Compound	Symmetry	Method	Result
potassium copper tantalum selenide KCu$_2$TaSe$_4$	Ama2	r²SCAN+rVV10	density 5.43 g/cm³; decomposition energy (negative if stable) -2 meV per atom; cohesive energy E$_c$ 4.36 eV per atom
strontium manganese oxide SrMn$_4$O$_8$	C2/m	DFT-r2SCAN	density 4.05 g/cm³; decomposition energy (negative if stable) 38 meV per atom; cohesive energy E$_c$ 5.13 eV per atom
C6 Ca3 Fe2 Mg1 O18	P$\bar{3}$	DFT-r2SCAN	density 3.16 g/cm³; decomposition energy (negative if stable) 9 meV per atom; cohesive energy E$_c$ 5.87 eV per atom
CaMgTe2	R-3m	DFT-r2SCAN	density 4.53 g/cm³; decomposition energy (negative if stable) 52 meV per atom; cohesive energy E$_c$ 3.52 eV per atom
beta-strontium cyanamide	-	DFT-r2SCAN	density 3.08 g/cm³; decomposition energy (negative if stable) -415 meV per atom; cohesive energy E$_c$ 5.73 eV per atom
Pd-Ag-Au compound PdAg$_4$Au$_4$	I4/mmm	DFT-r2SCAN	density 14.35 g/cm³; decomposition energy (negative if stable) 5 meV per atom; cohesive energy E$_c$ 3.35 eV per atom; Fermi-level density of states 0.24 per eV per atom
Y-Ru-Ga compound Y$_4$RuGa$_{12}$	Im$\bar{3}$m	DFT-r2SCAN	density 6.82 g/cm³; decomposition energy (negative if stable) 30 meV per atom; cohesive energy E$_c$ 3.96 eV per atom; Fermi-level density of states 0.43 per eV per atom
Ag1 P1 Se3	C2/m	DFT-r2SCAN	density 5.09 g/cm³; decomposition energy (negative if stable) 19 meV per atom; cohesive energy E$_c$ 2.88 eV per atom
Y-Ru compound Y$_3$Ru	Pnma	DFT-r2SCAN	density 5.68 g/cm³; decomposition energy (negative if stable) -11 meV per atom; cohesive energy E$_c$ 4.96 eV per atom; Fermi-level density of states 0.66 per eV per atom
Lu-Pd-Ga compound LuPdGa	P$\bar{6}$2m	DFT-r2SCAN	density 10.44 g/cm³; decomposition energy (negative if stable) 15 meV per atom; cohesive energy E$_c$ 4.66 eV per atom; Fermi-level density of states 0.68 per eV per atom
Ba3 O5 Sc2 Te1	P4/mmm	DFT-r2SCAN	density 5.62 g/cm³; decomposition energy (negative if stable) -6 meV per atom; cohesive energy E$_c$ 6.00 eV per atom
La-Mg-Ni compound LaMg$_2$Ni	Cmcm	DFT-r2SCAN	density 4.58 g/cm³; decomposition energy (negative if stable) -14 meV per atom; cohesive energy E$_c$ 3.21 eV per atom; Fermi-level density of states 0.61 per eV per atom